DFT results

| formula | symmetry | theory | remark | energy of mixing from InGa4As5 and InGa4P5 in the I-4 structure [meV/atom] |
|---|---|---|---|---|
| tetragonal ordered In0.2Ga0.8As0.8P0.2 | I-4, No. 82 | DFT-PBE | doubtful: it includes the strain energy of another functional's geometry | 4.145 |